a-Si3N4 with an areal density of 4.3 per nm² for NH2 and 4.3 per nm² for NH, reaction Mo(CO)6 → Mo(CO)5* + CO at a full inhibitor layer of butylamine (bound by BuNH2 → C4H11N*; 1.7 per nm²), 1.16 nm² cell by rev-vdW-DF2//r²SCAN+rVV10 (remark: not checked against measurements; its edge-sharing tetrahedra may be unusually reactive; one patch of a glass that a learned potential made; the reference layer relaxed to a lower form; the slab has a lower form) => transition-state energy referenced to the reactants at infinite separation 0.60 eV, Ea from the adsorbed state 1.07 eV, increase in TS energy caused by the inhibitor, relative to the uninhibited surface, each at its best site -0.06 eV, reaction energy before product desorption, relative to the separated reactants -0.11 eV, ΔEr for non-interacting reactants going to non-interacting products 0.11 eV